PET-OMAD-S (machine-learned potential) predicts that TaSi2C3 (P3m1, no. 156) (remark: doubtful: it includes the strain energy of another functional's geometry) has a formation energy of 0.5 eV per atom.

MACE-MPA-0 (machine-learned potential) gives ordered Sn0.5Si0.5O2 (F-43m, no. 216) a formation energy of -2.1 eV per atom.

MACE-MPA-0 (machine-learned potential) predicts that ScYO3 (R32) has a formation energy of -3.6 eV per atom.

DFT-PBE gives Mn16V12Sr (I-42m, no. 121) a formation energy of 0.1 eV per atom.

DFT-PBE predicts that ordered W0.5Mo0.5Al5 (P312, no. 149) has a formation energy of -0.2 eV per atom.

DFT (LDA) gives ordered HgTe0.5S0.5 (R-3m, no. 166) a formation energy of -0.2 eV per atom.

SevenNet-l3i5 (machine-learned potential) predicts that TiTaVSi6 (P2) has a formation energy of -0.5 eV per atom.

DFT-PBE gives InFeY2 (P6_3cm, no. 185) a formation energy of -0.1 eV per atom.

PET-OMat-S (machine-learned potential) gives ordered Al0.5In0.5ZrN2 (Cmmm, no. 65) a formation energy of -0.9 eV per atom.

DFT-PBEsol predicts that Pd3Mg2O8 (P6_3mc, no. 186) has a formation energy of -1.2 eV per atom.

DFT-PBEsol gives SnBi2FeO6 (Cm, no. 8) (remark: not the ground state; doubtful: it includes the strain energy of another functional's geometry) a formation energy of -1.3 eV per atom.

r²SCAN+SOC gives Pt7Sb (Fm-3m, no. 225) a formation energy of -0.1 eV per atom.